compound & symmetry & method & result \\
\hline
tetragonal TiTaSi & I4/mmm & r2SCAN meta-GGA & formation energy per atom -0.60 eV per atom \\
ZrTi3N & Pm-3m & r2SCAN meta-GGA & net magnetization 0.00 μB per atom \\
trigonal K$_{2}$Ga$_{4}$O$_{7}$ & P$\bar{3}$1m & r2SCAN+rVV10 & density 5.09 g/cm^3; E$_{hull}$ (compound itself excluded from the hull) -20 meV atom⁻¹; energy of cohesion 4.74 eV per atom \\
tetragonal KBeAsO$_{4}$ & I$\bar{4}$ & r2SCAN meta-GGA & bulk modulus B$_{0}$ 66 GPa \\